Calculated properties

Formula & System & Method & Remark & Result \\
\hline
gaseous RhCp(C4H6) & name: (butadiene)(cyclopentadienyl)rhodium & binary-encounter-Bethe (BEB) theory on G0W0 levels//ωB97X-D3(BJ) & not checked against measurements & electron-impact TICS at 8 eV 0.176 Å²; electron-impact TICS at 10 eV 1.45 Å²; electron-impact TICS at 12 eV 3.35 Å²; electron-impact TICS at 15 eV 6.92 Å²; electron-impact TICS at 20 eV 13.3 Å²; electron-impact TICS at 30 eV 22.3 Å² \\
α-quartz SiO₂(101̄0) with 7.6 vicinal silanols per nm² & etch step (*O)2Si(OH)2 + H2O(g) → (*O)Si(OH)3 + *OH (H2O breaking the Si-O back bond, with a neighbouring group of the surface as the proton's relay; once the site has reacted with 1 H2O), 1.31 nm² cell & r²SCAN+rVV10 & - & lower limit for the imaginary reaction-coordinate frequency of the activated complex 925 1/cm \\